Crystal  Space group  System  Method  Calculated band gap [eV]
hexagonal TaCu2 (11-20)  P6/mmm  6.3 Å thick  r²SCAN  0.00
hexagonal Ba6GaSb2  P-62m  -  LDA  0.00